r2SCAN meta-GGA predicts that Cu4SiGeSe6 [Cm] has a mixing energy relative to Cu2SiSe3 and Cu2GeSe3 in the Cmc21 structure of -0.227 meV/atom.